Simulation summary

DFT-r2SCAN run on PdNi3Ge4 (Pm) finished: NN Ni–Ge separation = 2.30 Å, NN Pd–Ge separation = 2.42 Å
r²SCAN shifted to the HSE06 gap run on Sn12SrNa10 (I-43m) finished: α_dir(589 nm) = 44 per μm, theoretical maximum power conversion efficiency of a 0.5 μm thick solar cell from direct absorption = 30.5 %
DFT-r2SCAN run on Sr2CaPd2 (Immm) finished: bulk elastic modulus = 33 GPa
DFT-r2SCAN run on Fe5ZrB2 (Immm) finished: B NQCC (absolute value) = 0.333 MHz, position of the highest-frequency peak in the boron NQR spectrum = 0.184 MHz
r²SCAN+SOC run on VMn4Al3 (P4/mmm) finished: orbital moment of V for c-axis magnetisation = -0.021 μ_B, orbital moment of V for a-axis magnetisation = -0.020 μ_B
r²SCAN+rVV10 run on ScRbFr2I6 (Fm-3m) finished: 4p-projected electron count per Rb site in the occupied bands = 6.0, Rb 4p-band center vs. VBM (occupied states) = -9.77 eV, 3d-projected electron count per Sc site in the occupied bands = 1.6, 5p-projected electron count per I site in the occupied bands = 5.6, I 5p-band center vs. VBM (occupied states) = -1.16 eV
r²SCAN+U run on Fe2LaSr2O7 (I4/mmm) (remark: metallic, and in good metals electrons carry most of the heat) finished: K/G = 1.85, longitudinal sound velocity = 6.66 km s⁻¹, sound velocity v_T (shear mode) = 3.73 km s⁻¹, average speed of sound = 4.16 km s⁻¹, θ_D = 530 K, minimum lattice thermal conductivity κ_min = 1.4 W/m·K
DFT-r2SCAN run on Ga2Pt2Ba3 (Immm) finished: NN Pt–Ga separation = 2.54 Å, NN Ba–Pt separation = 3.23 Å
r²SCAN+rVV10 run on C11H16N2O3 (P-1) finished: 2p-projected electron count per C site in the occupied bands = 2.7, C 2p-band center vs. VBM (occupied states) = -5.67 eV, 1s-projected electron count per H site in the occupied bands = 0.7, H 1s-band center vs. VBM (occupied states) = -5.77 eV, 2p-projected electron count per O site in the occupied bands = 4.5, O 2p-band center vs. VBM (occupied states) = -4.06 eV
r²SCAN+rVV10 run on C2H4O2 (Pna2_1) finished: ⟨V_Bader⟩(C) = 7.6 Å3, ⟨V_Bader⟩(H) = 5.0 Å3, ⟨V_Bader⟩(O) = 17.1 Å3
DFT-r2SCAN run on LiSnO(AsO4) (C2/c), 119Sn Mössbauer spectrum finished: chemical isomer shift of tin relative to SnO2 or CaSnO3 = 0.00 mm/s, QS(Sn) = 1.77 mm/s, electric field gradient V_zz at Sn = -21.0 ×10²¹ V/m², quadrupole asymmetry parameter for tin = 0.30
DFT-r2SCAN run on Pa4H15 (I-43d) finished: average Pa Bader charge = 2.14 e, average H Bader charge = -0.57 e
DFT-r2SCAN run on MgIr4Zn2Ge (P4/mmm) finished: 5d-projected electron count per Ir site in the occupied bands = 8.4, E_F-referenced center of mass of the occupied Ir 5d partial DOS = -2.66 eV, 3d-projected electron count per Zn site in the occupied bands = 10, E_F-referenced center of mass of the occupied Zn 3d partial DOS = -7.08 eV, 4s-projected electron count per Ge site in the occupied bands = 1.4, E_F-referenced center of mass of the occupied Ge 4s partial DOS = -10.15 eV
r²SCAN+rVV10 shifted to the HSE06 gap run on PbKSCl (R3m) finished: ordinary refractive index at 589 nm = 2.35, RI at 589 nm (along c) = 2.18
DFT-r2SCAN run on Ga8RhSc2 (P4/mmm) finished: bulk elastic modulus = 95 GPa
r²SCAN+rVV10 run on In2Te5(I) (Cc) finished: bulk elastic modulus = 19 GPa
r²SCAN+rVV10 run on C13H15BrO3 (P2_1) finished: average C Bader charge = 0.18 e, average H Bader charge = 0.08 e, average O Bader charge = -1.15 e, average Br Bader charge = -0.08 e
DFT-r2SCAN run on Ir2MgSi (Fm-3m) finished: real part of the dielectric function at 633 nm = 3.2, imaginary part of the relative permittivity at 633 nm = 16
DFT-r2SCAN run on Y2Pd4CuAs3 (P-4m2) finished: average volume per atom = 18.1 Å^3/atom
DFT-r2SCAN run on PdNi2Hf (P4/mmm) finished: elastic constant C11 = 304 GPa, elastic constant C12 = 144 GPa, elastic constant C13 = 151 GPa, elastic constant C33 = 275 GPa, elastic constant C44 = 115 GPa, elastic constant C66 = 80.5 GPa
DFT-r2SCAN run on TiMg2CeN4 (Pmn2_1) finished: effective mass of electrons = 10.00 m0
DFT-r2SCAN run on Ni4LaCaGe4 (P4/mmm) finished: La NQCC (absolute value) = 3.73 MHz, position of the highest-frequency peak in the lanthanum NQR spectrum = 0.799 MHz, electric field gradient V_zz at Ni = 0.24 ×10²¹ V/m², quadrupole asymmetry parameter for nickel = 0.59, Ni NQCC (absolute value) = 0.944 MHz, position of the highest-frequency peak in the nickel NQR spectrum = 0.498 MHz
DFT-r2SCAN run on Ba4HfIr3O12 (R-3m) finished: ⟨V_Bader⟩(Ba) = 22.1 Å3, ⟨V_Bader⟩(Hf) = 9.7 Å3, ⟨V_Bader⟩(Ir) = 11.6 Å3, ⟨V_Bader⟩(O) = 12.3 Å3
r²SCAN+rVV10 run on TaEuCsS4 (P2_1/m) finished: NN Ta–S separation = 2.26 Å, NN Eu–S separation = 2.95 Å, NN Cs–S separation = 3.45 Å